DFT results

CdAs2 (I4122) by optPBE-vdW (remark: without LO-TO splitting) => top optical phonon 235 cm-1